DFT results

With GGA-PBEsol, we obtain for the band of the bend of OH bonded to Si (mixed with the Si-O stretch of OH bonded to Si; motion of the slab's own bonds; the 3rd highest in wavenumber of 3 such; one mode per cell) at the reacting site before the step Mg-O-H* + HfCl4 → Mg-O-HfCl3* + HCl (earlier: MgCp2 binds at O-H and loses Cp as CpH, then H2O replaces the grafted group's Cp with OH, releasing CpH) on hydroxylated (101) face of α-cristobalite SiO₂ with 4.9 OH nm⁻² present as single silanols (lateral cell size 1.6 nm²) (remark: such values missed their lab check in r2SCAN+rVV10; other bonds also changed, which the equation doesn't show) a harmonic wavenumber of 944 cm-1.